w-AlN, aluminum-site cadmium, charge +1, spin 1, about C1 symmetry, nucleus: Al with 4 N at 1.88 to 1.90 Å, 1.9 Å from the atom with the most spin, mean of 2 alike / DD-PBE0 on HSE06 geometries / ²⁷Al quadrupolar coupling constant 4.60 MHz / atomic spin population (Voronoi partitioning) -0.003 electrons
alpha-Al2O3, aluminum-site cobalt, charge -2, spin 1, about C3 symmetry, nucleus: Al with 6 O at 1.77 to 2.02 Å, 3.18 Å from the atom with the most spin, mean of 3 alike / DD-PBE0 on HSE06 geometries / ²⁷Al quadrupolar coupling constant -6.33 MHz / atomic spin population (Voronoi partitioning) 0.000 electrons